r2SCAN molecular dynamics gives the recoil ejection of Ge from the surface of (2×1)-reconstructed germanium (100) surface with one hydrogen atom bonded to each dimer atom (0 K, 1.28 nm² cell, one trajectory: Ge kicked outward along the normal with 10.96 eV, 4 Ge-Ge bonds to the surface, 2.72 Å below the topmost atom) an E_⊥(Ge) at t = 90.62 fs of 3.10 eV, an E_⊥(Ge) at t = 108.22 fs of 2.38 eV, an E_⊥(Ge) at t = 130.22 fs of 1.69 eV, an E_⊥(Ge) at t = 154.42 fs of 1.26 eV, an E_⊥(Ge) at t = 185.22 fs of 0.85 eV and an E_⊥(Ge) at t = 222.62 fs of 0.54 eV.